First-principles data

## Si2N2O, recoiling N atom, sinoite structure, axes c < b < a, bonded to 3 Si, 200-atom cell at 0 K, kicked about 3° off [010], 26° from pointing at a bonded neighbour, on a line that passes 0.6 Å from the N atom 2.8 Å ahead
r²SCAN molecular dynamics results
remark: this method missed its lab check in oxides; from the kinematics of one head-on collision with a free atom
minimum xenon ion kinetic energy to reach the recoil threshold for any stable defect: 74.6 eV
E$_{min}$ of electrons to transfer E$_{d}$ (any surviving defect): 145 keV